Calculated properties

HSE06 run on C8H16Cl3N4S2Sb [P-1] finished: calculated Eg (direct) = 3.91 eV, calculated Eg (with SOC) = 3.72 eV, calculated min. direct gap (incl. SOC) = 3.80 eV